ZrNbSiGe (Pmm2); PBEsol; density of states N(E) averaged over approximately E$_{F}$ ± 0.2 eV 0.473 states/eV per atom
Hf$_{3}$Nb$_{2}$N$_{5}$ (R$\bar{3}$m); PBE; density of states N(E) averaged over approximately E$_{F}$ ± 0.2 eV 0.359 states/eV per atom
HfZrNbS$_{6}$ (P3m1), (0001) in-plane biaxial strain of +2.4%, no out-of-plane cell relaxation; LDA; density of states N(E) averaged over approximately E$_{F}$ ± 0.2 eV 0.323 states/eV per atom
TiBiFe2O6 (R3), -2.25% uniaxial strain along [0001], other dimensions held; PBEsol (remark: not the ground state); density of states N(E) averaged over approximately E$_{F}$ ± 0.2 eV 0.582 states/eV per atom; spin polarization around the Fermi energy -95.32 %; maximum site-projected spin moment 3.787 μ_B; energy difference ΔE with respect to the unstrained lattice 3.689 meV per atom; stress along the uniaxial loading direction (positive for tension) -4.191 GPa
Pd$_{3}$AuSn$_{2}$ (P$\bar{3}$m1), [1$\bar{1}$00] axis strained uniaxially by +1%; PW91; density of states N(E) averaged over approximately E$_{F}$ ± 0.2 eV 0.325 states/eV per atom; energy difference ΔE with respect to the unstrained lattice 0.308 meV per atom; stress along the uniaxial loading direction (positive for tension) 0.621 GPa
TiTaNb$_{2}$N$_{4}$ (P3m1); PBEsol; density of states N(E) averaged over approximately E$_{F}$ ± 0.2 eV 0.261 states/eV per atom
ordered Sn$_{0.25}$Si$_{0.25}$Ge$_{0.5}$ (R3m), [0001] axis strained uniaxially by -2.4%; LDA; density of states N(E) averaged over approximately E$_{F}$ ± 0.2 eV 0.072 states/eV per atom
Co$_{2}$PtAl$_{2}$ (I4/mmm); PBEsol; density of states N(E) averaged over approximately E$_{F}$ ± 0.2 eV 0.829 states/eV per atom; spin polarization around the Fermi energy -61.39 %; maximum site-projected spin moment 1.406 μ_B
TiS2 (P-3m1), +3% biaxial strain in the (0001) plane, other dimensions held; PBE (remark: doubtful); density of states N(E) averaged over approximately E$_{F}$ ± 0.2 eV 0.136 states/eV per atom
LiB (P63/mmc), +4.5% shear strain between [0001] and [1-100]; SCAN; density of states N(E) averaged over approximately E$_{F}$ ± 0.2 eV 0.134 states/eV per atom; energy difference ΔE with respect to the unstrained lattice 0.548 meV per atom; τ 0.352 GPa
NbWO$_{4}$ (Cm); LDA; density of states N(E) averaged over approximately E$_{F}$ ± 0.2 eV 0.338 states/eV per atom
TiNbO$_{4}$ (Cmmm); SCAN; density of states N(E) averaged over approximately E$_{F}$ ± 0.2 eV 0.535 states/eV per atom
Hf$_{2}$AuCuSi$_{4}$ (P$\bar{4}$m2); r2SCAN; density of states N(E) averaged over approximately E$_{F}$ ± 0.2 eV 0.382 states/eV per atom
ordered HgS$_{0.5}$Se$_{0.5}$ (R$\bar{3}$m), in the Pb$_{2}$SSe lattice; PBEsol; density of states N(E) averaged over approximately E$_{F}$ ± 0.2 eV 0.588 states/eV per atom; mean carrier speed at the Fermi energy 4.454 10⁵ m/s
Ni$_{2}$InSb (Pmn2$_{1}$), [001] axis strained uniaxially by -3%; RPBE; density of states N(E) averaged over approximately E$_{F}$ ± 0.2 eV 0.526 states/eV per atom; energy difference ΔE with respect to the unstrained lattice 2.517 meV per atom; stress along the uniaxial loading direction (positive for tension) -1.042 GPa
B32 LiZn; LDA; density of states N(E) averaged over approximately E$_{F}$ ± 0.2 eV 0.286 states/eV per atom; mean carrier speed at the Fermi energy 10.60 10⁵ m/s
YB$_{6}$ (Pm$\bar{3}$m); r2SCAN; density of states N(E) averaged over approximately E$_{F}$ ± 0.2 eV 0.116 states/eV per atom
BiCoO$_{3}$ (R3c), (0001) in-plane biaxial strain of +1%; PBEsol (remark: doubtful: the average over energy may be far from the value at the Fermi level itself, and can even change the other way); density of states N(E) averaged over approximately E$_{F}$ ± 0.2 eV 0.329 states/eV per atom
RhCo (P$\bar{6}$m2), (0001) in-plane biaxial strain of +3%; PBE; density of states N(E) averaged over approximately E$_{F}$ ± 0.2 eV 1.201 states/eV per atom; mean carrier speed at the Fermi energy 3.299 10⁵ m/s; spin polarization around the Fermi energy -5.93 %; maximum site-projected spin moment 1.937 μ_B
IrPtO$_{4}$ (P$\bar{3}$m1), (0001) in-plane biaxial strain of +1.6%, no out-of-plane cell relaxation; WC; density of states N(E) averaged over approximately E$_{F}$ ± 0.2 eV 0.461 states/eV per atom
Pd$_{3}$Sn (P$\bar{6}$m2), (0001) in-plane biaxial strain of +1.2%; LDA (remark: doubtful); density of states N(E) averaged over approximately E$_{F}$ ± 0.2 eV 0.699 states/eV per atom
Ni3AgInBi (P3m1); LAK; density of states N(E) averaged over approximately E$_{F}$ ± 0.2 eV 0.449 states/eV per atom
Cd3In (Pm-3m); LDA; density of states N(E) averaged over approximately E$_{F}$ ± 0.2 eV 0.311 states/eV per atom; mean carrier speed at the Fermi energy 14.07 10⁵ m/s; G$_{Hill}$ 5.51 GPa; E$_{VRH}$ 16.05 GPa; stiffness matrix element C11 95.92 GPa; stiffness matrix element C12 46.86 GPa
Co$_{2}$NiSi$_{6}$ (I4/mmm), [110] axis strained uniaxially by -2%; WC; density of states N(E) averaged over approximately E$_{F}$ ± 0.2 eV 0.257 states/eV per atom
SnIn$_{2}$Te$_{4}$, freestanding sheet; r2SCAN; density of states N(E) averaged over approximately E$_{F}$ ± 0.2 eV 0.208 states/eV per atom
HfZr3N4 (R-3m); WC; density of states N(E) averaged over approximately E$_{F}$ ± 0.2 eV 0.298 states/eV per atom
AgInCuSn (Pm), (001) in-plane biaxial strain of +1.2%; PBEsol; density of states N(E) averaged over approximately E$_{F}$ ± 0.2 eV 0.342 states/eV per atom; energy difference ΔE with respect to the unstrained lattice 0.912 meV per atom
MgAl$_{3}$ (Cmmm), (001) in-plane biaxial strain of -1.5%; PBE; density of states N(E) averaged over approximately E$_{F}$ ± 0.2 eV 0.385 states/eV per atom; average in-plane normal stress (+ tensile, − compressive) -1.994 GPa
AgPd$_{3}$Zn$_{4}$ (R$\bar{3}$m); PBE; density of states N(E) averaged over approximately E$_{F}$ ± 0.2 eV 0.369 states/eV per atom
NaSr2CBr (P4mm); SCAN; density of states N(E) averaged over approximately E$_{F}$ ± 0.2 eV 0.224 states/eV per atom
Pt2Te3 (R-3m), +1.2% uniaxial strain along [0001]; PBE+D3(BJ); density of states N(E) averaged over approximately E$_{F}$ ± 0.2 eV 0.283 states/eV per atom; energy difference ΔE with respect to the unstrained lattice 0.707 meV per atom; stress along the uniaxial loading direction (positive for tension) 0.746 GPa
HfVS4, sheet, +2% biaxial strain in its plane; RPBE; density of states N(E) averaged over approximately E$_{F}$ ± 0.2 eV 0.540 states/eV per atom; spin polarization around the Fermi energy 97.94 %; maximum site-projected spin moment 1.284 μ_B; energy difference ΔE with respect to the unstrained lattice 7.518 meV per atom; average in-plane stress σ$_{2D}$ (+ tensile, − compressive) 1.629 N/m